{"formula": "anti-K2NiF4-type Ca4Sb2O", "case": "substitutional C on the Sb site, in the growth that favours it most", "xc": "r2SCAN+rVV10 with HSE06 band edges", "defect formation enthalpy with the Fermi energy at midgap [eV]": 2.48}
{"formula": "lanthanum fluoride selenide", "sg": "P6_3/mmc, No. 194", "case": "La monovacancy", "xc": "r2SCAN with HSE06 band edges", "number of unpaired spins in charge state +2": 1, "number of unpaired spins in charge state +1": 0.00, "number of unpaired spins in charge state -3": 0.00}
{"formula": "Fr3Lu(PO4)2", "sg": "P-3m1, No. 164", "case": "O self-interstitial, in the growth that favours it most", "xc": "r2SCAN with HSE06 band edges", "E_form at the VBM (q = +2) [eV]": 1.90, "E_form at the VBM (q = +1) [eV]": 1.51, "E_form at the VBM (q = 0) [eV]": 2.62, "E_form at the VBM (q = -1) [eV]": 6.00, "E_form at the VBM (q = -2) [eV]": 10.51}
{"formula": "Ge2SbS3", "sg": "P2_1/m, No. 11", "case": "(100) surface plane, S-terminated, with Ge beneath", "xc": "r2SCAN+rVV10", "surface energy per unit area [J m⁻²]": 0.3}
{"formula": "CaZn2", "sg": "Imma, No. 74", "case": "(110) surface plane, Zn-terminated, with Ca beneath", "xc": "DFT-r2SCAN", "displacement of surface zinc atoms away from the middle of the slab [angstrom]": -0.27}
{"formula": "Gd3CI3", "sg": "P2_1/m, No. 11", "case": "(100) surface plane, terminated by 2 I, with Gd beneath, from the bulk band edges", "xc": "DFT-HSE06", "E_vac − E_VBM [eV]": 3.2}
{"formula": "BiInSe", "sg": "Pnma, No. 62", "xc": "r2SCAN+rVV10", "theoretical lowest direct energy gap with spin–orbit effects [eV]": 0.48}
{"formula": "silica", "sg": "Cc, No. 9", "case": "substitutional F on the O site, site 4a at 0.44 0.44 0.02, in the growth that favours it most", "xc": "r2SCAN with HSE06 band edges", "E_form at the VBM (q = +1) [eV]": -2.69, "E_form at the VBM (q = 0) [eV]": 2.14, "E_form at the VBM (q = -1) [eV]": 7.22}
{"formula": "wurtz-stannite AgCd2GaS4", "case": "Ag diffusing interstitially, ion charge: 1, path: the easiest", "xc": "r2SCAN on a learned potential's paths", "migration energy barrier [eV]": 0.17}
{"formula": "NH4CsF2", "sg": "Pnma, No. 62", "case": "F self-interstitial", "xc": "r2SCAN with HSE06 band edges", "(0/+1) charge transition level above the VBM [eV]": 2.30, "(0/+1) charge transition level below the CBM [eV]": 5.42, "(−1/0) charge transition level above the VBM [eV]": 2.85, "(−1/0) charge transition level below the CBM [eV]": 4.87}
{"formula": "CdSe", "sg": "P63mc", "case": "Se vacancy, site 2b at 1/3 2/3 0.44, in the growth that favours it most", "xc": "r2SCAN+rVV10 with HSE06 band edges", "remark": "further charges may be stable", "E_form at the VBM (q = +2) [eV]": -0.36, "E_form at the VBM (q = 0) [eV]": 1.33}
{"formula": "Sc6InS4", "sg": "Cmcm", "case": "(001) surface, ending in S over Sc", "xc": "DFT-r2SCAN", "E_vac − EF [eV]": 4.5}
{"formula": "KCu3Te2", "sg": "C2/m, No. 12", "case": "substitutional Zn on the Cu site, site 4i at 0.09 0 0.41, in the growth that favours it most", "xc": "r2SCAN with HSE06 band edges", "defect formation enthalpy with the Fermi energy at midgap [eV]": 1.17}
{"formula": "3C-silicon carbide", "case": "migration of the N_C–V_C pair, +1 charge state", "xc": "CCSD(T) embedded in RPA+", "remark": "The region's orbitals weren't clearly set apart from the rest in both structures, so the two regions may not be alike; this method missed its lab check", "ΔEm for three-dimensional migration [eV]": 4.00}
{"formula": "Al4SnO7", "sg": "Pmn2_1, No. 31", "case": "H in an interstitial position", "xc": "r2SCAN with HSE06 band edges", "(−1/+1) charge transition level above the VBM [eV]": 3.27, "(−1/+1) charge transition level below the CBM [eV]": 1.40}
{"formula": "La2N2Se", "sg": "C2/c, No. 15", "case": "(001) surface plane, terminated by half a plane of Se, with La beneath", "xc": "DFT-r2SCAN", "surface energy per unit area [J m⁻²]": 1.1}